Calculated properties

Compound; System; Method; Remark; Result
non-crystalline In-Ga oxide of metal composition In:Ga = 1:1; "In atom (bonded to 6 O; 3.68 Å from the defect) at an O vacancy with one H 4.3 Å away (charge -1; as H on metal; the missing O was bonded to 1 In and 2 Ga; the metals nearest to the vacant site are Ga at 1.6 Å, Ga at 1.7 Å, In at 1.8 Å, Ga at 2.7 Å and Ga at 4.2 Å)"; r2SCAN meta-GGA; "such values missed their lab check, which had only other elements; a learned potential made the glass; metals trap two of the electrons, and in HSE06 such forms are almost never as stable as charge +1"; "indium-115 quadrupolar coupling C_Q 188 MHz; asymmetry ηQ of the quadrupole coupling tensor 0.25"
amorphous oxide with a metal composition of In:Ga:Zn = 3:1:2; "In atom (bonded to 6 O; 3.25 Å from the defect) at interstitial H (charge -1; as H on metal; nearest metals Zn at 1.7 Å, In at 1.9 Å, In at 2.2 Å, In at 2.8 Å and In at 3.2 Å)"; HSE06 on r2SCAN geometries; "such values missed their lab check, which had only other elements; a learned potential made the glass; usually not the lowest form at this charge"; indium-115 quadrupolar coupling C_Q 209 MHz
amorphous oxide with a metal composition of In:Ga:Zn = 4:1:1; In atom (bonded to 6 O at 2.14 to 2.26 Å), melt-quench model no. 5, without defects; r2SCAN with semicore states; "such values missed their lab check, which had only other elements; a learned potential made the glass; the sign means little, as η is near 1"; indium-115 quadrupolar coupling C_Q 144 MHz
non-crystalline In-Ga oxide of metal composition In:Ga = 2:1; In atom (bonded to 5 O at 2.08 to 2.24 Å), melt-quench model no. 3, without defects; LAK on r2SCAN geometries; "such values missed their lab check, which had only other elements; a learned potential made the glass"; indium-115 quadrupolar coupling C_Q 150 MHz
amorphous In-Zn oxide (In:Zn = 2:1); "In atom (with a share of the trapped electrons; neighbours O at 2.11, 2.25, 2.31 and 2.43 Å; nearest metal In at 2.78 Å; 1.88 Å from the defect) at an O vacancy (charge 0; the missing O was bonded to 3 In; nearest metals In at 1.9 Å, In at 2.0 Å, In at 2.5 Å, Zn at 3.0 Å and Zn at 3.1 Å)"; HSE06 on r2SCAN geometries; "such values missed their lab check, which had only other elements; a learned potential made the glass"; "indium-115 quadrupolar coupling C_Q -289 MHz; asymmetry ηQ of the quadrupole coupling tensor 0.62"
non-crystalline In-Ga oxide of metal composition In:Ga = 3:1; "In atom (bonded to 6 O; 2.20 Å from the defect) at an O vacancy (charge +2; the missing O was bonded to 3 In and 1 Ga; nearest metals In at 2.1 Å, In at 2.2 Å, In at 2.6 Å, Ga at 2.6 Å and In at 3.6 Å)"; LAK on r2SCAN geometries; "such values missed their lab check, which had only other elements; a learned potential made the glass"; indium-115 quadrupolar coupling C_Q 150 MHz
amorphous In-Ga-Zn oxide (In:Ga:Zn = 10:1:1); "In atom (bonded to 6 O; 3.91 Å from the defect) at an O vacancy with one H 3.1 Å away (charge -1; as H on metal; the missing O was bonded to 4 In; the metals nearest to the vacant site are In at 1.7 Å, In at 1.9 Å, In at 2.2 Å, In at 3.1 Å and In at 3.7 Å)"; HSE06 on r2SCAN geometries; "such values missed their lab check, which had only other elements; a learned potential made the glass; it may ionize in a larger cell; metals trap two of the electrons, and in HSE06 such forms are almost never as stable as charge +1"; indium-115 quadrupolar coupling C_Q 182 MHz
amorphous oxide with a metal composition of In:Ga:Zn = 1:3:6; "In atom (bonded to 5 O; to 6 O without the defect; 2.62 Å from the defect) at an O vacancy with one H 2.4 Å away (charge -1; as H on metal; the missing O was bonded to 2 In, 1 Ga and 1 Zn; the metals nearest to the vacant site are In at 1.7 Å, Ga at 1.9 Å, Zn at 2.3 Å, In at 2.6 Å and Zn at 3.4 Å)"; HSE06 on r2SCAN geometries; "such values missed their lab check, which had only other elements; a learned potential made the glass; it may ionize in a larger cell; metals trap two of the electrons, and in HSE06 such forms are almost never as stable as charge +1"; indium-115 quadrupolar coupling C_Q -296 MHz
amorphous In-Ga-Zn oxide (In:Ga:Zn = 5:1:3); "In atom (with a share of the trapped electrons; neighbours O at 2.07, 2.20, 2.30 and 2.44 Å; nearest metal In at 2.90 Å; 1.64 Å from the defect) at an O vacancy with one H 2.5 Å away (charge -1; as H on metal; the missing O was bonded to 3 In and 1 Zn; the metals nearest to the vacant site are In at 1.6 Å, In at 1.8 Å, Zn at 2.7 Å, In at 2.7 Å and In at 3.3 Å)"; HSE06 on r2SCAN geometries; "such values missed their lab check, which had only other elements; a learned potential made the glass; metals trap two of the electrons, and in HSE06 such forms are almost never as stable as charge +1"; "indium-115 quadrupolar coupling C_Q 279 MHz; asymmetry ηQ of the quadrupole coupling tensor 0.71"
amorphous oxide with a metal composition of In:Ga:Zn = 1:3:2; "In atom (with a share of the trapped electrons; neighbours O at 2.09, 2.13 and 2.19 Å; nearest metal Zn at 2.59 Å; 1.83 Å from the defect) at an O vacancy (charge 0; the missing O was bonded to 2 In, 1 Ga and 1 Zn; nearest metals In at 1.8 Å, Zn at 1.9 Å, In at 2.3 Å, Zn at 3.2 Å and Ga at 3.2 Å)"; r2SCAN meta-GGA; "such values missed their lab check, which had only other elements; a learned potential made the glass; includes a lasting rearrangement of the glass; the sign means little, as η is near 1"; "indium-115 quadrupolar coupling C_Q 326 MHz; asymmetry ηQ of the quadrupole coupling tensor 0.89"
amorphous oxide with a metal composition of In:Ga:Zn = 1:1:2; "In atom (bonded to 5 O; 3.17 Å from the defect) at an O vacancy with one H 2.1 Å away (charge -1; as H on metal; the missing O was bonded to 2 Ga and 1 Zn; the metals nearest to the vacant site are Ga at 1.4 Å, Ga at 1.4 Å, Zn at 2.1 Å, In at 3.1 Å and Zn at 3.1 Å)"; LAK on r2SCAN geometries; "such values missed their lab check, which had only other elements; a learned potential made the glass; metals trap two of the electrons, and in HSE06 such forms are almost never as stable as charge +1; the sign means little, as η is near 1"; indium-115 quadrupolar coupling C_Q -197 MHz
a-InGaZnO4 (cooling rate 3 K/ps); "In atom (bonded to 6 O; 2.71 Å from the defect) at interstitial H (charge -1; as a hydroxyl; nearest metals Zn at 2.5 Å, In at 2.6 Å, In at 2.7 Å, In at 2.7 Å and In at 2.7 Å)"; LAK on r2SCAN geometries; "such values missed their lab check, which had only other elements; a learned potential made the glass; metals trap two of the electrons, and in HSE06 such forms are almost never as stable as charge +1; includes a lasting rearrangement of the glass"; indium-115 quadrupolar coupling C_Q -232 MHz
amorphous oxide with a metal composition of In:Ga:Zn = 2:3:1; "In atom (bonded to 5 O; to 6 O without the defect; 2.54 Å from the defect) at an O vacancy (charge +2; the missing O was bonded to 1 In, 2 Ga and 1 Zn; nearest metals Zn at 2.2 Å, Ga at 2.3 Å, Ga at 2.3 Å, In at 2.5 Å and Ga at 3.3 Å)"; HSE06 on r2SCAN geometries; "such values missed their lab check, which had only other elements; a learned potential made the glass; includes a lasting rearrangement of the glass"; indium-115 quadrupolar coupling C_Q 274 MHz
amorphous In2O3; "In atom (bonded to 6 O; 3.71 Å from the defect) at interstitial H (charge -1; as a hydroxyl; nearest metals In at 2.6 Å, In at 2.7 Å, In at 2.7 Å, In at 2.9 Å and In at 2.9 Å)"; r2SCAN meta-GGA; "such values missed their lab check, which had only other elements; a learned potential made the glass; metals trap two of the electrons, and in HSE06 such forms are almost never as stable as charge +1; includes a lasting rearrangement of the glass"; "indium-115 quadrupolar coupling C_Q 120 MHz; asymmetry ηQ of the quadrupole coupling tensor 0.49"
amorphous In-Zn oxide (In:Zn = 1:5); "In atom (bonded to 4 O; 3.23 Å from the defect) at an O vacancy (charge +2; the missing O was bonded to 4 Zn; nearest metals Zn at 2.1 Å, Zn at 2.4 Å, Zn at 2.5 Å, Zn at 3.1 Å and Zn at 3.2 Å)"; LAK on r2SCAN geometries; "such values missed their lab check, which had only other elements; a learned potential made the glass; includes a lasting rearrangement of the glass; the sign means little, as η is near 1"; indium-115 quadrupolar coupling C_Q -166 MHz
amorphous oxide with a metal composition of In:Ga:Zn = 3:2:1; "In atom (bonded to 5 O; to 6 O without the defect; 2.63 Å from the defect) at an O vacancy (charge +2; the missing O was bonded to 4 In; nearest metals In at 2.3 Å, In at 2.5 Å, In at 2.6 Å, In at 2.9 Å and In at 3.2 Å)"; LAK on r2SCAN geometries; "such values missed their lab check, which had only other elements; a learned potential made the glass"; indium-115 quadrupolar coupling C_Q 305 MHz